First-principles data

Calculations on the SnGe4Se2Te3 (010) surface (Cm) (6.2 Å film) with DFT-PBEsol yield an electron affinity χ of 4.31 eV. Calculations on Ge substituting for As in Al2PAs (P-4m2) (1 in 8) with DFT-PBEsol yield a cell parameter a of 3.941 Å, a c lattice constant of 5.594 Å, an avg. dopant–NN distance (4 neighbors) of 2.436 Å and a change in average atomic volume of 0.283 %.